First-principles data

With DFT (r2SCAN), we obtain for TaW7 [Im-3m] a ρ(300 K) of 4 micro-ohm cm.